Calculated properties

Task: estimate the ωB97M-V/SMD//B3LYP-D4 result for the cleavage of the Si–N bond of the silicon nitride cluster model Si(OH)3-NH2 by HCl in aqueous solution (3 further explicit waters, etchant at 1 mol/L, its parts already together, associative path) (remark: this method missed its lab check; ωB97M-V's Si-N barriers are far below those from measured etch rates).
Answer: ΔE‡_elec(gas) contribution to ΔG‡ (25 °C) 53.5 kJ mol⁻¹, continuum solvation contribution to ΔG‡ at 25 °C 5.2 kJ mol⁻¹, contribution of the zero-point energy change to the free energy of activation at 25 °C -8.8 kJ mol⁻¹, thermal contribution to the activation enthalpy (excluding zero-point energy) at 25 °C 4.4 kJ mol⁻¹ and entropy term (-TΔS) of the free energy barrier at 25 °C -10.9 kJ mol⁻¹

Q: What does ωB97M-V/SMD//B3LYP-D4 give for Zr-O bond breaking by acid hydrolysis (H3O⁺, aqueous) in the Zr(OH)2F-OZr(OH)3 cluster model of ZrO2 (3 further explicit waters, etchant at 1 mol/L, hydrolysis) (remark: this method missed its lab check; the metal has fewer neighbors than in many solids, so may react far more easily than its film; the metal may hold too few waters; ωB97M-V's barriers on metals are below measured ones; forms with a further bridge, which can be much lower, were left out)?
A: The ΔE‡_elec(gas) contribution to ΔG‡ (25 °C) is 52.7 kJ mol⁻¹, the continuum solvation contribution to ΔG‡ at 25 °C is 6.9 kJ mol⁻¹, the contribution of the zero-point energy change to the free energy of activation at 25 °C is -2.6 kJ mol⁻¹, the thermal contribution to the activation enthalpy (excluding zero-point energy) at 25 °C is -3.3 kJ mol⁻¹ and the entropy term (-TΔS) of the free energy barrier at 25 °C is 7.2 kJ mol⁻¹.

Q: What does ωB97M-V/SMD//B3LYP-D4 give for hydrolytic cleavage of the tantalum–oxygen bond of the Ta2O5 model compound TaO(OH)2-OTaO(OH)2 facilitated by aqueous NH3 (3 further explicit waters, etchant at 1 mol/L, hydrolysis) (remark: this method missed its lab check; rough, as its top isn't a saddle; the metal has fewer neighbors than in many solids, so may react far more easily than its film; the metal may hold too few waters; ωB97M-V's barriers on metals are below measured ones; forms with a further bridge, which can be much lower, were left out)?
A: The ΔE‡_elec(gas) contribution to ΔG‡ (25 °C) is 108.4 kJ mol⁻¹, the continuum solvation contribution to ΔG‡ at 25 °C is -50.0 kJ mol⁻¹, the contribution of the zero-point energy change to the free energy of activation at 25 °C is 3.9 kJ mol⁻¹, the thermal contribution to the activation enthalpy (excluding zero-point energy) at 25 °C is -3.4 kJ mol⁻¹ and the entropy term (-TΔS) of the free energy barrier at 25 °C is 5.6 kJ mol⁻¹.

Q: What does ωB97M-V/SMD//B3LYP-D4 give for the aqueous-phase hydrolysis of the Si-C linkage by H3O⁺ in the SiF3-CH3 cluster representing a low-κ organosilicate dielectric (no further explicit waters, etchant at 1 mol/L, direct path with no adduct) (remark: this method missed its lab check; with so few waters the separated reactants lie too high, so the etchant seems too reactive)?
A: The ΔE‡_elec(gas) contribution to ΔG‡ (25 °C) is 62.6 kJ mol⁻¹, the continuum solvation contribution to ΔG‡ at 25 °C is 98.1 kJ mol⁻¹, the contribution of the zero-point energy change to the free energy of activation at 25 °C is -7.3 kJ mol⁻¹, the thermal contribution to the activation enthalpy (excluding zero-point energy) at 25 °C is -0.3 kJ mol⁻¹ and the entropy term (-TΔS) of the free energy barrier at 25 °C is 35.4 kJ mol⁻¹.

Q: What does ωB97M-V/SMD//B3LYP-D4 give for HF2⁻ attack on Si(GeH3)(SiH3)(OH)–H (molecular model of SiGe) in water with rupture of the Si–H bond (3 further explicit waters, etchant at 1 mol/L, associative path) (remark: this method missed its lab check)?
A: The ΔE‡_elec(gas) contribution to ΔG‡ (25 °C) is -78.8 kJ mol⁻¹, the continuum solvation contribution to ΔG‡ at 25 °C is 77.3 kJ mol⁻¹, the contribution of the zero-point energy change to the free energy of activation at 25 °C is 0.7 kJ mol⁻¹, the thermal contribution to the activation enthalpy (excluding zero-point energy) at 25 °C is 0.2 kJ mol⁻¹ and the entropy term (-TΔS) of the free energy barrier at 25 °C is 52.6 kJ mol⁻¹.

Q: What does ωB97M-V/SMD//B3LYP-D4 give for the aqueous cleavage of the Zn-O bond of Zn(OH)(H2O)2-OZn(OH)(H2O)2 (a cluster model of an oxide of In, Ga, Zn or Sn, such as IGZO or ITO) by water (helped by NH3) (3 further explicit waters, etchant at 1 mol/L, hydrolysis) (remark: this method missed its lab check; the metal has fewer neighbors than in many solids, so may react far more easily than its film; the metal may hold too few waters; ωB97M-V's barriers on metals are below measured ones; forms with a further bridge, which can be much lower, were left out)?
A: The ΔE‡_elec(gas) contribution to ΔG‡ (25 °C) is 63.4 kJ mol⁻¹, the continuum solvation contribution to ΔG‡ at 25 °C is 4.1 kJ mol⁻¹, the contribution of the zero-point energy change to the free energy of activation at 25 °C is -3.7 kJ mol⁻¹, the thermal contribution to the activation enthalpy (excluding zero-point energy) at 25 °C is -0.3 kJ mol⁻¹ and the entropy term (-TΔS) of the free energy barrier at 25 °C is 0.4 kJ mol⁻¹.

Task: estimate the ωB97M-V/SMD//B3LYP-D4 result for Si–H bond cleavage in the silicon cluster model SiH(SiH3)2-H by HF2⁻ in aqueous solution (6 further explicit waters, etchant at 1 mol/L, associative path) (remark: this method missed its lab check).
Answer: ΔE‡_elec(gas) contribution to ΔG‡ (25 °C) 46.6 kJ mol⁻¹, continuum solvation contribution to ΔG‡ at 25 °C -0.4 kJ mol⁻¹, contribution of the zero-point energy change to the free energy of activation at 25 °C -5.3 kJ mol⁻¹, thermal contribution to the activation enthalpy (excluding zero-point energy) at 25 °C 6.0 kJ mol⁻¹ and entropy term (-TΔS) of the free energy barrier at 25 °C 37.9 kJ mol⁻¹

Q: What does ωB97M-V/SMD//B3LYP-D4 give for the aqueous oxidation of the Ge-H bond of GeH(GeH3)2-H (a cluster model of germanium) by H2SO5 (3 further explicit waters, etchant at 1 mol/L, its parts already together, one-step oxidation) (remark: this method missed its lab check; B3LYP-D4 and ωB97M-V disagree, so the saddle may be misplaced; probably too high, as this functional overestimates saddles with a long O-O bond; ωB97M-V's barriers for Ge and SiGe are far above those from measured etch rates)?
A: The ΔE‡_elec(gas) contribution to ΔG‡ (25 °C) is 88.6 kJ mol⁻¹, the continuum solvation contribution to ΔG‡ at 25 °C is -10.5 kJ mol⁻¹, the contribution of the zero-point energy change to the free energy of activation at 25 °C is -6.5 kJ mol⁻¹, the thermal contribution to the activation enthalpy (excluding zero-point energy) at 25 °C is 2.5 kJ mol⁻¹ and the entropy term (-TΔS) of the free energy barrier at 25 °C is 48.9 kJ mol⁻¹.

Task: estimate the ωB97M-V/SMD//B3LYP-D4 result for the cleavage of the Si–N bond of the silicon nitride cluster model Si(NH2)F2-NHSiH3 by H3PO4 in aqueous solution (3 further explicit waters, etchant at 1 mol/L, associative path) (remark: this method missed its lab check; probably overstates the barrier, as another protonated group would leave first; ωB97M-V's Si-N barriers are far below those from measured etch rates).
Answer: ΔE‡_elec(gas) contribution to ΔG‡ (25 °C) 89.4 kJ mol⁻¹, continuum solvation contribution to ΔG‡ at 25 °C -33.4 kJ mol⁻¹, contribution of the zero-point energy change to the free energy of activation at 25 °C -10.1 kJ mol⁻¹, thermal contribution to the activation enthalpy (excluding zero-point energy) at 25 °C 3.5 kJ mol⁻¹ and entropy term (-TΔS) of the free energy barrier at 25 °C -9.2 kJ mol⁻¹

Task: estimate the ωB97M-V/SMD//B3LYP-D4 result for the aqueous oxidation of the Si-As bond of Si(OH)3-AsH2 (a cluster model of arsenic-doped silicon) by peracetic acid (3 further explicit waters, etchant at 1 mol/L, multistep oxidation) (remark: this method missed its lab check; B3LYP-D4 and ωB97M-V disagree, so the saddle may be misplaced).
Answer: ΔE‡_elec(gas) contribution to ΔG‡ (25 °C) 26.9 kJ mol⁻¹, continuum solvation contribution to ΔG‡ at 25 °C 0.6 kJ mol⁻¹, contribution of the zero-point energy change to the free energy of activation at 25 °C 5.4 kJ mol⁻¹, thermal contribution to the activation enthalpy (excluding zero-point energy) at 25 °C -1.0 kJ mol⁻¹ and entropy term (-TΔS) of the free energy barrier at 25 °C 56.3 kJ mol⁻¹

Task: estimate the ωB97M-V/SMD//B3LYP-D4 result for the cleavage of the Si–N bond of the silicon nitride cluster model Si(NH2)F2-NH2 by HF in aqueous solution (3 further explicit waters, etchant at 1 mol/L, associative path) (remark: this method missed its lab check; ωB97M-V's Si-N barriers are far below those from measured etch rates).
Answer: ΔE‡_elec(gas) contribution to ΔG‡ (25 °C) 43.9 kJ mol⁻¹, continuum solvation contribution to ΔG‡ at 25 °C 19.5 kJ mol⁻¹, contribution of the zero-point energy change to the free energy of activation at 25 °C -9.1 kJ mol⁻¹, thermal contribution to the activation enthalpy (excluding zero-point energy) at 25 °C 1.9 kJ mol⁻¹ and entropy term (-TΔS) of the free energy barrier at 25 °C -3.7 kJ mol⁻¹

Task: estimate the ωB97M-V/SMD//B3LYP-D4 result for the aqueous cleavage of the Si-Ge bond of SiHF2-GeH3 (a cluster model of SiGe) by HF2⁻ (3 further explicit waters, etchant at 1 mol/L, associative path) (remark: this method missed its lab check; ωB97M-V's barriers for Ge and SiGe are far above those from measured etch rates).
Answer: ΔE‡_elec(gas) contribution to ΔG‡ (25 °C) 79.8 kJ mol⁻¹, continuum solvation contribution to ΔG‡ at 25 °C -50.2 kJ mol⁻¹, contribution of the zero-point energy change to the free energy of activation at 25 °C 1.1 kJ mol⁻¹, thermal contribution to the activation enthalpy (excluding zero-point energy) at 25 °C -4.6 kJ mol⁻¹ and entropy term (-TΔS) of the free energy barrier at 25 °C 9.3 kJ mol⁻¹

Task: estimate the ωB97M-V/SMD//B3LYP-D4 result for the aqueous oxidation of the Si-Si bond of Si(OSiH3)(SiH3)(OH)-SiH3 (a cluster model of silicon with oxygen) by peracetic acid (3 further explicit waters, etchant at 1 mol/L, multistep oxidation) (remark: this method missed its lab check).
Answer: ΔE‡_elec(gas) contribution to ΔG‡ (25 °C) 33.3 kJ mol⁻¹, continuum solvation contribution to ΔG‡ at 25 °C -9.4 kJ mol⁻¹, contribution of the zero-point energy change to the free energy of activation at 25 °C 1.7 kJ mol⁻¹, thermal contribution to the activation enthalpy (excluding zero-point energy) at 25 °C -0.1 kJ mol⁻¹ and entropy term (-TΔS) of the free energy barrier at 25 °C 55.9 kJ mol⁻¹

Q: What does ωB97M-V/SMD//B3LYP-D4 give for Si-Ge bond breaking by HF2⁻(aq) in SiGe modeled as a Si(GeH3)3-GeH3 cluster (3 further explicit waters, etchant at 1 mol/L, associative path) (remark: this method missed its lab check; ωB97M-V's barriers for Ge and SiGe are far above those from measured etch rates)?
A: The ΔE‡_elec(gas) contribution to ΔG‡ (25 °C) is -19.3 kJ mol⁻¹, the continuum solvation contribution to ΔG‡ at 25 °C is 63.3 kJ mol⁻¹, the contribution of the zero-point energy change to the free energy of activation at 25 °C is 1.1 kJ mol⁻¹, the thermal contribution to the activation enthalpy (excluding zero-point energy) at 25 °C is 2.0 kJ mol⁻¹ and the entropy term (-TΔS) of the free energy barrier at 25 °C is 51.5 kJ mol⁻¹.

Q: What does ωB97M-V/SMD//B3LYP-D4 give for F⁻-assisted hydrolysis of the Si–N bond in the silicon nitride cluster model Si(NH2)3-NH2 in aqueous solution (3 further explicit waters, etchant at 1 mol/L, associative path) (remark: this method missed its lab check; ωB97M-V's Si-N barriers are far below those from measured etch rates)?
A: The ΔE‡_elec(gas) contribution to ΔG‡ (25 °C) is 64.6 kJ mol⁻¹, the continuum solvation contribution to ΔG‡ at 25 °C is -39.7 kJ mol⁻¹, the contribution of the zero-point energy change to the free energy of activation at 25 °C is 11.4 kJ mol⁻¹, the thermal contribution to the activation enthalpy (excluding zero-point energy) at 25 °C is -4.4 kJ mol⁻¹ and the entropy term (-TΔS) of the free energy barrier at 25 °C is 61.2 kJ mol⁻¹.

Task: estimate the ωB97M-V/SMD//B3LYP-D4 result for the Si(OH)3-N(SiH3)2 + H3O⁺ acid hydrolysis reaction in water (Si–N cleavage, silicon nitride cluster model) (3 further explicit waters, etchant at 1 mol/L, associative path) (remark: this method missed its lab check; ωB97M-V's Si-N barriers are far below those from measured etch rates).
Answer: ΔE‡_elec(gas) contribution to ΔG‡ (25 °C) -97.2 kJ mol⁻¹, continuum solvation contribution to ΔG‡ at 25 °C 87.0 kJ mol⁻¹, contribution of the zero-point energy change to the free energy of activation at 25 °C 17.3 kJ mol⁻¹, thermal contribution to the activation enthalpy (excluding zero-point energy) at 25 °C -5.2 kJ mol⁻¹ and entropy term (-TΔS) of the free energy barrier at 25 °C 65.6 kJ mol⁻¹

Task: estimate the ωB97M-V/SMD//B3LYP-D4 result for the aqueous cleavage of the Si-C bond of Si(OH)3-C≡CH (a cluster model of a low-k film, as made or after a plasma) by HF2⁻ (3 further explicit waters, etchant at 1 mol/L, associative path) (remark: this method missed its lab check; B3LYP-D4 and ωB97M-V disagree, so the saddle may be misplaced).
Answer: ΔE‡_elec(gas) contribution to ΔG‡ (25 °C) -89.7 kJ mol⁻¹, continuum solvation contribution to ΔG‡ at 25 °C 77.4 kJ mol⁻¹, contribution of the zero-point energy change to the free energy of activation at 25 °C 11.9 kJ mol⁻¹, thermal contribution to the activation enthalpy (excluding zero-point energy) at 25 °C -2.1 kJ mol⁻¹ and entropy term (-TΔS) of the free energy barrier at 25 °C 56.6 kJ mol⁻¹

Task: estimate the ωB97M-V/SMD//B3LYP-D4 result for the scission of the Si-N bond of Si(OH)3-NH2 (a Si3N4 model cluster) by OH⁻ in aqueous solution (1 further explicit water, etchant at 1 mol/L, associative path) (remark: this method missed its lab check; with so few waters the separated reactants lie too high, so the etchant seems too reactive; ωB97M-V's Si-N barriers are far below those from measured etch rates).
Answer: ΔE‡_elec(gas) contribution to ΔG‡ (25 °C) 26.1 kJ mol⁻¹, continuum solvation contribution to ΔG‡ at 25 °C 21.1 kJ mol⁻¹, contribution of the zero-point energy change to the free energy of activation at 25 °C -4.2 kJ mol⁻¹, thermal contribution to the activation enthalpy (excluding zero-point energy) at 25 °C -2.4 kJ mol⁻¹ and entropy term (-TΔS) of the free energy barrier at 25 °C 6.0 kJ mol⁻¹

Q: What does ωB97M-V/SMD//B3LYP-D4 give for Si–N bond cleavage in Si(NHSiH3)3-NH2 (a silicon nitride cluster model) by HF2⁻ with NH4⁺ in aqueous solution (3 further explicit waters, etchant at 1 mol/L, its parts already together, associative path) (remark: this method missed its lab check; ωB97M-V's Si-N barriers are far below those from measured etch rates)?
A: The ΔE‡_elec(gas) contribution to ΔG‡ (25 °C) is -58.0 kJ mol⁻¹, the continuum solvation contribution to ΔG‡ at 25 °C is 6.8 kJ mol⁻¹, the contribution of the zero-point energy change to the free energy of activation at 25 °C is 23.0 kJ mol⁻¹, the thermal contribution to the activation enthalpy (excluding zero-point energy) at 25 °C is -3.9 kJ mol⁻¹ and the entropy term (-TΔS) of the free energy barrier at 25 °C is 63.3 kJ mol⁻¹.

Task: estimate the ωB97M-V/SMD//B3LYP-D4 result for the cleavage of the Ge–Ge bond in the Ge cluster model Ge(GeH3)3-GeH3 by aqueous OH⁻ (3 further explicit waters, etchant at 1 mol/L, direct path with no adduct) (remark: this method missed its lab check; ωB97M-V's barriers for Ge and SiGe are far above those from measured etch rates).
Answer: ΔE‡_elec(gas) contribution to ΔG‡ (25 °C) -5.1 kJ mol⁻¹, continuum solvation contribution to ΔG‡ at 25 °C 74.3 kJ mol⁻¹, contribution of the zero-point energy change to the free energy of activation at 25 °C -3.1 kJ mol⁻¹, thermal contribution to the activation enthalpy (excluding zero-point energy) at 25 °C -1.6 kJ mol⁻¹ and entropy term (-TΔS) of the free energy barrier at 25 °C 57.0 kJ mol⁻¹

Task: estimate the ωB97M-V/SMD//B3LYP-D4 result for Ge-Si bond breaking by OH⁻(aq) in SiGe modeled as a GeH(GeH3)2-SiH3 cluster (3 further explicit waters, etchant at 1 mol/L, direct path with no adduct) (remark: this method missed its lab check; ωB97M-V's barriers for Ge and SiGe are far above those from measured etch rates).
Answer: ΔE‡_elec(gas) contribution to ΔG‡ (25 °C) 11.0 kJ mol⁻¹, continuum solvation contribution to ΔG‡ at 25 °C 63.5 kJ mol⁻¹, contribution of the zero-point energy change to the free energy of activation at 25 °C -3.8 kJ mol⁻¹, thermal contribution to the activation enthalpy (excluding zero-point energy) at 25 °C -0.7 kJ mol⁻¹ and entropy term (-TΔS) of the free energy barrier at 25 °C 54.9 kJ mol⁻¹

Task: estimate the ωB97M-V/SMD//B3LYP-D4 result for the aqueous oxidation of the Ge-H bond of GeH(GeH3)F-H (a cluster model of germanium) by HO2⁻ (3 further explicit waters, etchant at 1 mol/L, multistep oxidation) (remark: this method missed its lab check; probably too high, as this functional overestimates saddles with a long O-O bond; ωB97M-V's barriers for Ge and SiGe are far above those from measured etch rates).
Answer: ΔE‡_elec(gas) contribution to ΔG‡ (25 °C) 125.9 kJ mol⁻¹, continuum solvation contribution to ΔG‡ at 25 °C 1.5 kJ mol⁻¹, contribution of the zero-point energy change to the free energy of activation at 25 °C -7.8 kJ mol⁻¹, thermal contribution to the activation enthalpy (excluding zero-point energy) at 25 °C -1.9 kJ mol⁻¹ and entropy term (-TΔS) of the free energy barrier at 25 °C 3.9 kJ mol⁻¹

Q: What does ωB97M-V/SMD//B3LYP-D4 give for the aqueous cleavage of the Hf-O bond of Hf(OH)3-OSi(OH)3 (a cluster model of a silicate of Hf) by water (3 further explicit waters, in pure water, hydrolysis) (remark: this method missed its lab check; the metal has fewer neighbors than in many solids, so may react far more easily than its film; the metal may hold too few waters; ωB97M-V's barriers on metals are below measured ones; forms with a further bridge, which can be much lower, were left out)?
A: The ΔE‡_elec(gas) contribution to ΔG‡ (25 °C) is 74.5 kJ mol⁻¹, the continuum solvation contribution to ΔG‡ at 25 °C is -17.3 kJ mol⁻¹, the contribution of the zero-point energy change to the free energy of activation at 25 °C is -4.6 kJ mol⁻¹, the thermal contribution to the activation enthalpy (excluding zero-point energy) at 25 °C is -2.9 kJ mol⁻¹ and the entropy term (-TΔS) of the free energy barrier at 25 °C is 4.8 kJ mol⁻¹.

Task: estimate the ωB97M-V/SMD//B3LYP-D4 result for the aqueous cleavage of the Si-O bond of Si(OH)3-OGa(OH)2(H2O) (a cluster model of a silicate of Ga) by water (helped by H3PO4) (3 further explicit waters, etchant at 1 mol/L, associative path) (remark: this method missed its lab check; the metal has fewer neighbors than in many solids, so may react far more easily than its film; the metal may hold too few waters; forms with a further bridge, which can be much lower, were left out).
Answer: ΔE‡_elec(gas) contribution to ΔG‡ (25 °C) 88.5 kJ mol⁻¹, continuum solvation contribution to ΔG‡ at 25 °C -16.2 kJ mol⁻¹, contribution of the zero-point energy change to the free energy of activation at 25 °C -1.0 kJ mol⁻¹, thermal contribution to the activation enthalpy (excluding zero-point energy) at 25 °C -0.7 kJ mol⁻¹ and entropy term (-TΔS) of the free energy barrier at 25 °C 1.0 kJ mol⁻¹

Q: What does ωB97M-V/SMD//B3LYP-D4 give for the aqueous cleavage of the Si-N bond of Si(NH2)2F-NHSiH3 (a cluster model of silicon nitride) by H2O2 (keeping its O-O bond) (3 further explicit waters, etchant at 1 mol/L, associative path) (remark: this method missed its lab check; probably overstates the barrier, as another protonated group would leave first; ωB97M-V's Si-N barriers are far below those from measured etch rates)?
A: The ΔE‡_elec(gas) contribution to ΔG‡ (25 °C) is 71.5 kJ mol⁻¹, the continuum solvation contribution to ΔG‡ at 25 °C is -18.6 kJ mol⁻¹, the contribution of the zero-point energy change to the free energy of activation at 25 °C is -2.5 kJ mol⁻¹, the thermal contribution to the activation enthalpy (excluding zero-point energy) at 25 °C is -2.5 kJ mol⁻¹ and the entropy term (-TΔS) of the free energy barrier at 25 °C is 4.7 kJ mol⁻¹.

Q: What does ωB97M-V/SMD//B3LYP-D4 give for the reaction of the F⁻ anion with the silicon nitride model compound Si(NH2)2F-NHSiH3 to break the Si–N bond under aqueous conditions (3 further explicit waters, etchant at 1 mol/L, associative path) (remark: this method missed its lab check; ωB97M-V's Si-N barriers are far below those from measured etch rates)?
A: The ΔE‡_elec(gas) contribution to ΔG‡ (25 °C) is -30.1 kJ mol⁻¹, the continuum solvation contribution to ΔG‡ at 25 °C is 30.5 kJ mol⁻¹, the contribution of the zero-point energy change to the free energy of activation at 25 °C is 12.0 kJ mol⁻¹, the thermal contribution to the activation enthalpy (excluding zero-point energy) at 25 °C is -4.5 kJ mol⁻¹ and the entropy term (-TΔS) of the free energy barrier at 25 °C is 63.9 kJ mol⁻¹.

Task: estimate the ωB97M-V/SMD//B3LYP-D4 result for the aqueous cleavage of the Si-O bond of Si(OH)2F-OSi(OH)3 (a cluster model of SiO2) by acid hydrolysis with H3O⁺ (3 further explicit waters, etchant at 1 mol/L, associative path) (remark: this method missed its lab check; probably too high, as the hydronium must stay beside the bond).
Answer: ΔE‡_elec(gas) contribution to ΔG‡ (25 °C) 15.0 kJ mol⁻¹, continuum solvation contribution to ΔG‡ at 25 °C -25.7 kJ mol⁻¹, contribution of the zero-point energy change to the free energy of activation at 25 °C 23.3 kJ mol⁻¹, thermal contribution to the activation enthalpy (excluding zero-point energy) at 25 °C -10.8 kJ mol⁻¹ and entropy term (-TΔS) of the free energy barrier at 25 °C 79.0 kJ mol⁻¹

Q: What does ωB97M-V/SMD//B3LYP-D4 give for acid hydrolysis of the Si–N bond of Si(OH)2-NH in the Si(OH)2NH(SiH2NH) ring (silicon nitride cluster model) with H3O⁺ in aqueous solution (3 further explicit waters, etchant at 1 mol/L, associative path) (remark: this method missed its lab check; ωB97M-V's Si-N barriers are far below those from measured etch rates)?
A: The ΔE‡_elec(gas) contribution to ΔG‡ (25 °C) is -88.4 kJ mol⁻¹, the continuum solvation contribution to ΔG‡ at 25 °C is 30.3 kJ mol⁻¹, the contribution of the zero-point energy change to the free energy of activation at 25 °C is 11.7 kJ mol⁻¹, the thermal contribution to the activation enthalpy (excluding zero-point energy) at 25 °C is 0.0 kJ mol⁻¹ and the entropy term (-TΔS) of the free energy barrier at 25 °C is 52.0 kJ mol⁻¹.

Q: What does ωB97M-V/SMD//B3LYP-D4 give for the aqueous cleavage of the Sn-O bond of Sn(OH)3-OSn(OH)3 (a cluster model of SnO2) by oxalic acid (3 further explicit waters, etchant at 1 mol/L, a path on which the metal first binds the new group) (remark: this method missed its lab check; rough, as its top isn't a saddle; the metal has fewer neighbors than in many solids, so may react far more easily than its film; the metal may hold too few waters; ωB97M-V's barriers on metals are below measured ones; forms with a further bridge, which can be much lower, were left out)?
A: The ΔE‡_elec(gas) contribution to ΔG‡ (25 °C) is 3.2 kJ mol⁻¹, the continuum solvation contribution to ΔG‡ at 25 °C is 50.4 kJ mol⁻¹, the contribution of the zero-point energy change to the free energy of activation at 25 °C is 0.1 kJ mol⁻¹, the thermal contribution to the activation enthalpy (excluding zero-point energy) at 25 °C is -1.2 kJ mol⁻¹ and the entropy term (-TΔS) of the free energy barrier at 25 °C is 2.4 kJ mol⁻¹.

Task: estimate the ωB97M-V/SMD//B3LYP-D4 result for Si–N bond cleavage in Si(OSiH3)2(NH2)-NHSiH3 (silicon oxynitride cluster model) by H2O in aqueous solution (3 further explicit waters, in pure water, associative path) (remark: this method missed its lab check; ωB97M-V's Si-N barriers are far below those from measured etch rates).
Answer: ΔE‡_elec(gas) contribution to ΔG‡ (25 °C) 32.3 kJ mol⁻¹, continuum solvation contribution to ΔG‡ at 25 °C -10.7 kJ mol⁻¹, contribution of the zero-point energy change to the free energy of activation at 25 °C 6.6 kJ mol⁻¹, thermal contribution to the activation enthalpy (excluding zero-point energy) at 25 °C -9.6 kJ mol⁻¹ and entropy term (-TΔS) of the free energy barrier at 25 °C 68.2 kJ mol⁻¹

Task: estimate the ωB97M-V/SMD//B3LYP-D4 result for the aqueous Si(SiH3)3-H + H2O reaction (Si-H cleavage, Si cluster model) (3 further explicit waters, in pure water, associative path) (remark: this method missed its lab check).
Answer: ΔE‡_elec(gas) contribution to ΔG‡ (25 °C) 147.6 kJ mol⁻¹, continuum solvation contribution to ΔG‡ at 25 °C -38.0 kJ mol⁻¹, contribution of the zero-point energy change to the free energy of activation at 25 °C -9.9 kJ mol⁻¹, thermal contribution to the activation enthalpy (excluding zero-point energy) at 25 °C -1.5 kJ mol⁻¹ and entropy term (-TΔS) of the free energy barrier at 25 °C 46.9 kJ mol⁻¹

Task: estimate the ωB97M-V/SMD//B3LYP-D4 result for HF2⁻-induced Si–Si bond breaking in water at a Si(OH)F-Si edge position of the H-passivated Si10 cage mimicking Si(100) (3 further explicit waters, etchant at 1 mol/L, associative path) (remark: this method missed its lab check).
Answer: ΔE‡_elec(gas) contribution to ΔG‡ (25 °C) -130.0 kJ mol⁻¹, continuum solvation contribution to ΔG‡ at 25 °C 108.1 kJ mol⁻¹, contribution of the zero-point energy change to the free energy of activation at 25 °C -3.2 kJ mol⁻¹, thermal contribution to the activation enthalpy (excluding zero-point energy) at 25 °C 1.2 kJ mol⁻¹ and entropy term (-TΔS) of the free energy barrier at 25 °C 51.7 kJ mol⁻¹